Calculated properties

RbAu4In2 [I4/mcm], r2SCAN structure; LAK; mean Fermi velocity: 9.04 ×10⁵ m/s
two-atom system of uncharged Ne and Se in free space, lowest electronic state found, classical scattering, repulsive part of the potential, vs. center-of-mass energy; scalar-relativistic CCSD(T) (remark: not checked against measurements); momentum-transfer cross section (at 100 eV): 2.75 Å²; momentum-transfer cross section (at 300 eV): 1.67 Å²; momentum-transfer cross section (at 1000 eV): 0.808 Å²; momentum-transfer cross section (at 3000 eV): 0.365 Å²
the gas-phase dissociation InH3(NMe3) → InH3 + NMe3; B2GP-PLYP-D3(BJ)//ωB97X-D3(BJ) (remark: not checked against measurements); bond dissociation energy at 0 K: 0.99 eV
Si$_{0.5}$Ge$_{0.5}$(100)-(2×1):H surface (initially one H per dimer atom) with HCl added at a coverage of 4.9 nm⁻², recoil ejection of Cl from the surface, single recoil event of 4.294 eV, outermost Cl knocked outward at 0° to the surface normal, 1 Cl-Si bond to the substrate, 1.22 nm² supercell at 0 K; r²SCAN molecular dynamics; gain in potential energy (at 10.64 fs): 0.54 eV; gain in potential energy (at 23.37 fs): 1.37 eV; gain in potential energy (at 38.77 fs): 2.01 eV; gain in potential energy (at 80.57 fs): 2.70 eV; gain in potential energy (at 131.17 fs): 3.13 eV